Simulation summary

compound, space group, system, functional, remark, result
Ga3Al2P4As, "Cm, No. 8", -, MACE-MPA-0 (machine-learned potential), -, lowest q = 0 optical phonon frequency ν_opt (minus sign if imaginary) 80.45 1/cm
hcp ruthenium (10-10) surface, -, 9.4 Å film, DFT (PBE), -, density of states within about 0.2 eV of the Fermi energy 1.385 states/eV per atom
cesium calcium hydride (CsCaH3), "R-3m, No. 166", under -1% of biaxial strain in the (111) plane (on the ordered crystal's own axes), HSE06 hybrid DFT, -, computed largest spacing between adjacent energy levels near the Fermi level 4.146 eV; computed HOMO-LUMO energy gap ΔE_HL 4.146 eV
Si2CGe (11-20) surface, "P3m1, No. 156", 3.4 Å film, DFT (PBEsol), -, conduction band minimum below the vacuum level 4.34 eV
BaCaF4, R-3m, "(11-20) surface, 4.1 Å film", PW91, doubtful: it includes the strain energy of another functional's geometry, specific surface energy 0.29 J m⁻²
Hf3Co2Ge3, Cmcm, "(001) surface, 19.7 Å film", DFT (PBEsol), -, electron work function 4.53 eV
GaBSb2, "P-4m2, No. 115", "neutral Sb self-interstitial, 32-atom cell, from the pure elements", BLYP, doubtful: it includes the strain energy of another functional's geometry, formation energy 4.52 eV
SnZnSe2, "R3m, No. 160", "neutral Sn-on-Se antisite (next to 3 Sn), 28-atom cell, from the pure elements", optB86b-vdW, doubtful: it includes the strain energy of another functional's geometry, formation energy 1.37 eV